DFT results

[r²SCAN] Li2ZnSi (P63/mmc), (0001) surface, 8.1 Å film: vacuum work function = 2.21 eV
[HSE06] monoclinic In3Sc2YN6 (Cm, monoclinic), neutral Sc vacancy (site 1 of 2), 24 atoms per supercell: calculated maximum bandgap in the neighbourhood of the Fermi energy = 0.662 eV, calculated HOMO-LUMO gap = 0.000 eV, net spin magnetisation per cell = 3 Bohr magnetons, maximum site-projected spin moment = 0.365 Bohr magnetons
[HSE12s] monoclinic Zn7Ag2Ca3 (C2/m, monoclinic): D(E) averaged from about 0.4 eV below to about 0.4 eV above EF = 0.386 states/eV per atom
[TM] TaHfSi, thin film exposing the (001) face, ~7 Å thick, indexed on the ordered crystal's axes, outermost Hf replaced by Ti: vacuum work function = 3.77 eV